kesterite Ag2ZnSiS4, (110) surface plane by r²SCAN+rVV10 -> E_surf 0.74 J m-2